Simulation summary

Crystal & Case & Theory & Remark & Result \\
\hline
(101) face of alpha-cristobalite SiO2 carrying 4.9 hydroxyls per square nanometre as single silanols & N atom (in C4H13N2Si; bonded to 2 C and Si; accepting an H bond from O) of the adsorbed product of the step O-H* + SiH(NMe2)3 → O-SiH(NMe2)2* + HNMe2, surface coverage 0.61 nm⁻² & r²SCAN+rVV10 & the product may have lower forms & interatomic distance between bonded N and C atoms 1.47 Å; interatomic distance between bonded N and Si atoms 1.76 Å; H-to-acceptor distance in the hydrogen bond received from oxygen 1.60 Å; perpendicular height above the outermost heavy atom of the adsorbate-free substrate 1.7 Å \\
bare GaN(10-10) & N atom (in C6H18HfN3; bonded to 2 C and Hf, and to Ga of the surface; one of 2 alike) of the adsorbed product of the step Hf(NMe2)4 → Hf(NMe2)3* + NMe2*, coverage 1.01 per nm² & r²SCAN+rVV10 & the product may have lower forms & interatomic distance between bonded N and C atoms 1.48 Å; interatomic distance between bonded N and Hf atoms 2.28 Å; adsorbate–substrate bond distance d(N–Ga) 2.04 Å; perpendicular height above the outermost heavy atom of the adsorbate-free substrate 1.8 Å \\